Within DFT (LDA), a (10-10)-oriented NbSiC2 surface (space group P63mc) (d_slab = 13.7 Å) is found to have a work function Φ of 4.03 eV.
Within DFT-PBEsol, the (010) surface of RhWO2S2 (space group Cmmm) (16.0 Å film) is found to have a work function Φ of 5.63 eV.
a (10-10)-oriented PtSeTe surface (space group P-3m1) (d_slab = 10.2 Å) was studied in DFT-PBEsol, where its work function Φ equals 5.01 eV.
a (001)-oriented NiCu4 surface (space group C2/m) (d_slab = 16.3 Å) was studied in DFT-PBE, where its work function Φ equals 4.41 eV.
Within PBE+D3(BJ), a (110)-oriented antifluorite magnesium stannide surface (d_slab = 7.1 Å) is found to have a work function Φ of 4.11 eV.
The (11-20) surface of HfNbCN (space group R3m) (9.4 Å film) was studied in rev-vdW-DF2, where its work function Φ equals 3.67 eV.
a (010)-oriented Ti5Nb surface (space group Cm) (d_slab = 7.1 Å) was studied in DFT-r2SCAN, where its work function Φ equals 3.31 eV.
a (110)-oriented HfTiN2 surface (space group P4/mmm) (d_slab = 4.4 Å) was studied in DFT-PBEsol, where its work function Φ equals 2.78 eV.
Within DFT-PBEsol, a (001)-oriented orthorhombic dinickel silicide surface (d_slab = 7.0 Å) is found to have a work function Φ of 4.61 eV. Measurements on Ni2Si (Pnma) find a work function of 4.94 eV.
Within DFT-PBEsol, a (110)-oriented Fe3PtPd2 surface (space group P4/mmm) (d_slab = 5.8 Å) is found to have a work function Φ of 4.59 eV.
Within DFT-PBE, a (001)-oriented FeSi-type PtGa surface (d_slab = 5.0 Å) is found to have a work function Φ of 4.77 eV.
Within DFT-PBE, a (010)-oriented HfPdSi surface (space group Pnma) (d_slab = 3.9 Å) is found to have a work function Φ of 4.25 eV.
Within DFT-PBE, a (100)-oriented NiAl5 surface (space group C2/m) (d_slab = 13.3 Å) is found to have a work function Φ of 4.11 eV.
A neutral Se vacancy (next to 1 Hf and 2 Zr) in a sheet of HfZrTaSe6 (27-atom cell) was studied in DFT-PBE, where its work function Φ equals 4.93 eV.
Within DFT-PBEsol, a (100)-oriented RuCuAl4 surface (space group I422) (d_slab = 11.9 Å) is found to have a work function Φ of 4.18 eV.
a (110)-oriented RuRhAl2 surface (space group P4/mmm) (d_slab = 8.4 Å) was studied in DFT-PBE, where its work function Φ equals 4.79 eV.
a (100)-oriented Ti2CN surface (space group Pmmn) (d_slab = 7.5 Å) was studied in optB88-vdW, where its work function Φ equals 3.88 eV.
A (100)-cut slab of NbMo (≈8 Å thick, Mo → W substitution at the outermost Mo sites) was studied in DFT-PBE, where its work function Φ equals 3.84 eV.
The (110) facet of beta-brass (CuZn) (d_slab = 12.3 Å) was studied in optB88-vdW, where its work function Φ equals 4.45 eV.
A (010)-cut slab of TiAl2 (≈12 Å thick, Al → Ir substitution at the outermost Al sites) was studied in DFT-r2SCAN, where its work function Φ equals 4.17 eV.
a (110)-oriented CsCl-type LaHg surface (d_slab = 11.1 Å) was studied in DFT-PBE, where its work function Φ equals 2.97 eV.
Within DFT-PBEsol, a (100)-oriented CaAg surface (space group Cmcm) (d_slab = 8.1 Å) is found to have a work function Φ of 2.94 eV.
Within DFT-PBEsol, a (110)-oriented β-LiPb surface (d_slab = 12.4 Å) is found to have a work function Φ of 3.79 eV.
Within DFT-r2SCAN, a (010)-oriented W2MoSi6 surface (space group Fmmm) (d_slab = 11.8 Å) is found to have a work function Φ of 4.61 eV.
a (10-10)-oriented delta′-niobium nitride surface (d_slab = 5.2 Å) was studied in r2SCAN+rVV10, where its work function Φ equals 3.70 eV. When NbN (phase not stated) is measured, the work function is 3.92 eV.
A (111) film of Sc3Al (about 10 Å thick, with Zr for the outermost Sc) was studied in MS2, where its work function Φ equals 4.08 eV.
a (010)-oriented Sb2SSeTe surface (space group P21/m) (d_slab = 6.1 Å) was studied in rVV10 (remark: doubtful: the cell's symmetry or starting geometry may have kept it from a lower structure), where its work function Φ equals 4.72 eV.
a (110)-oriented AuIn surface (space group P4/mmm) (d_slab = 10.4 Å) was studied in revPBE+D3(BJ), where its work function Φ equals 4.05 eV.
Within DFT (LDA), a N_C center in a sheet of YCBr (25% N-doped) (remark: doubtful) is found to have a work function Φ of 4.75 eV.
The (11-20) surface of PtAg3Cu4 (space group R3m) (6.8 Å film) was studied in DFT (LDA), where its work function Φ equals 4.63 eV.
Within DFT (LDA), a (010)-oriented ZrTiSi2 surface (space group Pmc21) (d_slab = 15.4 Å) is found to have a work function Φ of 3.66 eV.
a (001)-oriented Ti2GeSi3 surface (space group P2/c) (d_slab = 4.3 Å) was studied in DFT-PBEsol, where its work function Φ equals 4.02 eV.